Within r2SCAN+U, ZnCo3F8 (C222) (at 300 K) is found to have a median free path (heat carriers) of 20 nm, a median speed (heat carriers) of 2.2 km/s and a median lifetime (heat carriers) of 8.7 ps.
Ga2CuAgSe4 (I-4) (evaluated at temperature T = 300 K) was studied in r2SCAN, where its lattice thermal conductivity within one 100 nm grain (a) equals 1.3 W/(m K), its lattice thermal conductivity within one 100 nm grain (b) equals 1.3 W/(m K) and its lattice thermal conductivity within one 100 nm grain (c) equals 1.1 W/(m K).
ThCu2Ba2Se5 (C2/m) was studied in r2SCAN+rVV10, where its isochoric specific heat at 298 K equals 0.235 J/(g K).
Within r2SCAN+U and HSE06, AuFeSr2O6 (C2/m) is found to have a strongest infrared line of 569 cm-1, a strongest infrared line's intensity of 2190 km/mol, a total infrared intensity of 11498 km/mol and a highest polar longitudinal frequency of 694 cm-1.